Simulation summary

Task: estimate the DFT (LDA) result for the (11-20) surface of ordered Ga0.5Al0.5P (space group P3m1) (7.8 Å film).
Answer: E_vac − E_VBM 5.8 eV

Q: What does MACE-MPA-0 (machine-learned potential) give for the (010) surface of SrSnS3 (space group Pnma) (7.7 Å film)?
A: The surface formation energy is 0.4 J/m2.

Task: estimate the r2SCAN+D3(BJ) result for a neutral missing Se atom (site 2 of 2) in ordered CdSe0.5Te0.5 (space group P2) (24-atom cell, from the pure elements) (remark: doubtful: it includes the strain energy of another functional's geometry).
Answer: defect formation enthalpy ΔHf 3.3 eV

Q: What does DFT-PBE give for ordered Ti2Ta0.5Nb0.5Ru3 (space group I4mm)?
A: The electronic density of states near the Fermi level (within about 0.4 eV) is 0.646 states/eV per atom.

Q: What does DFT-PBE give for ScBi2AlO6 (space group R3)?
A: The maximum phonon frequency at Γ (simulation cell) is 575.3 1/cm.

Q: What does DFT-PBE give for a Te dopant on an As site (site 2 of 4) in In5AlP2As4 (space group Pm) (1 in 8) (remark: doubtful)?
A: The ΔE_sub is 0.4 eV.

Q: What does PET-OMat-S (machine-learned potential) give for the (100) surface of LaIr2Si2 (space group I4/mmm) (8.3 Å film)?
A: The surface formation energy is 1.5 J/m2.

Q: What does DFT-PBEsol give for SnSi3O8 (space group P2)?
A: The effective mass of electrons is 0.36 m₀.

Task: estimate the DFT (LDA) result for a sheet of CaBiS2F (space group P4/nmm) (1 layer).
Answer: theoretical bandgap 0.6 eV

Task: estimate the DFT-PBE result for CuGaSSe (space group Cc) (under +0.75% of biaxial strain in the (001) plane ({001} on the underlying tetragonal axes)).
Answer: cell length a 7.865 angstrom, b-axis lattice constant 7.868 angstrom and c-axis lattice parameter 6.674 angstrom

Q: What does DFT-PBE give for the (0001) surface of WPb2 (space group P6_222) (5.1 Å film)?
A: The electronic density of states near the Fermi level (within about 0.2 eV) is 1.047 states/eV per atom.

Task: estimate the DFT (LDA) result for ordered Al0.5In0.5P0.25As0.75 (space group Amm2).
Answer: formation enthalpy -0.4 eV/atom

Task: estimate the DFT-r2SCAN result for a neutral missing Zn atom in LiRuZn2 (space group Fm-3m) (32-atom cell).
Answer: electronic density of states near the Fermi level (within about 0.4 eV) 0.530 states/eV per atom

Task: estimate the rev-vdW-DF2 result for the (001) surface of ordered NiGe0.5Si0.5 (space group P2_1/m) (11.3 Å film) (remark: doubtful: it includes the strain energy of another functional's geometry).
Answer: surface formation energy 1.6 J/m2

Q: What does DFT-PBEsol give for the (010) surface of WNbO4 (space group Cmmm) (7.0 Å film)?
A: The E_vac − EF is 5.3 eV.

Q: What does DFT (LDA) give for Si4GeC3 (space group P-43m) (remark: doubtful)?
A: The electronic density of states near the Fermi level (within about 0.4 eV) is 0.102 states/eV per atom.

Q: What does DFT-r2SCAN give for KCuBi2O6 (space group R32)?
A: The maximum spin magnetic moment on a single atom is 0.247 μB.

Q: What does PBE+D3(BJ) give for a two-dimensional crystal of PbHgSeTe (space group P6_3mc) (2 layers) (remark: doubtful)?
A: The E_vac − E_VBM is 5.5 eV.

Task: estimate the PBE+D3(BJ) result for a two-dimensional crystal of VPt3Se8 (space group P-3m1) (2 layers).
Answer: mean nearest-neighbor separation 2.503 angstrom, vertical distance between the top and bottom atoms 7.815 angstrom and mean interlayer d-spacing 5.063 angstrom

Q: What does DFT (LDA) give for magnesium metagermanate (space group C2/m)?
A: The effective mass of electrons is 0.31 m₀.

Task: estimate the GFN1-xTB (tight binding) result for Ag4BrCl3 (space group P-43m).
Answer: direction-averaged hole mass mh (harmonic mean) 1.486 m₀, Voigt–Reuss–Hill shear modulus 5.41 GPa, E_Hill 15.53 GPa, maximum phonon frequency at Γ (simulation cell) 213.7 1/cm, mixing energy relative to AgBr and AgCl in the F-43m structure -6.469 meV atom⁻¹ and VRH Poisson's ratio 0.435

Task: estimate the DFT-PBEsol result for the (010) surface of RuAl2N3 (space group Pmmn) (4.2 Å film).
Answer: mean nearest-neighbor separation 1.992 angstrom, film thickness t from the outermost nuclear positions 2.351 angstrom and minimum atomic pair distance r_min 1.950 angstrom

Task: estimate the WC result for In5GaAs2P4 (space group P1) (remark: doubtful: it includes the strain energy of another functional's geometry).
Answer: mixing energy relative to Ga3AsP2 and In3AsP2 in the Cc structure 6.932 meV atom⁻¹

Task: estimate the PET-OMat-S (machine-learned potential) result for Ru2CuAl (space group Pmn2_1).
Answer: Voigt–Reuss–Hill shear modulus 57.44 GPa and E_Hill 157.7 GPa

Task: estimate the DFT-PBE result for the (100) surface of ordered SnS0.5Se0.5 (space group Pmn2_1) (8.2 Å film).
Answer: mean nearest-neighbor separation 2.633 angstrom, film thickness t from the outermost nuclear positions 6.399 angstrom and minimum atomic pair distance r_min 2.513 angstrom

Q: What does DFT (LDA) give for RhNiAs (space group P4/nmm)?
A: The electronic density of states near the Fermi level (within about 0.2 eV) is 0.168 states/eV per atom.

Task: estimate the DFT-r2SCAN result for a neutral Nb-on-Ta antisite (site 1 of 3) in Ta5NbN6 (space group Pmm2) (24-atom cell, from the pure elements).
Answer: defect formation enthalpy ΔHf -0.1 eV

Q: What does PET-MAD-S 1.6 (machine-learned potential) give for ordered Ta1.5Nb0.5ZrSn (space group Pm)?
A: The formation enthalpy is -0.2 eV/atom.

Task: estimate the LAK result for CaMgRb2F6 (space group Fm-3m) (remark: doubtful: the cell and its end members may not have kept one structure).
Answer: mixing energy relative to MgRbF3 and CaRbF3 in the Pm-3m structure -18.79 meV atom⁻¹

Q: What does DFT (LDA) give for the (100) surface of Ni2InSb (space group Pmn2_1) (5.8 Å film)?
A: The electronic density of states near the Fermi level (within about 0.2 eV) is 0.657 states/eV per atom.

Task: estimate the mBJ result for Sc3AlIn2N6 (space group C2/m) (remark: doubtful).
Answer: effective mass of electrons 0.69 m₀

Task: estimate the PET-OMat-S (machine-learned potential) result for a Sn dopant on an As site in Ga2AlP2As (space group P3m1) (1 in 4).
Answer: ΔE_sub 2.2 eV